First-principles data

KAuC2 in P4/mmm
functional: evGW@r2SCAN
theoretical band gap: 4.20 eV